r2SCAN+rVV10 run on bare (001) surface of monoclinic HfO₂, surface Hf atom (bonded to 5 O, and to F of the adsorbate; 0.8 Å below the adsorbate-free surface's top heavy atom) beside reacted F2 (split into 2 × F (on Hf)), adsorption density 0.95 nm⁻² (remark: the surface is metastable, as it has a lower form; other products may be lower) finished: Hf-O bond length (min) = 1.95 Å, largest bond length d(Hf–O) = 2.25 Å, substrate–adsorbate bond distance d(Hf–F) = 1.94 Å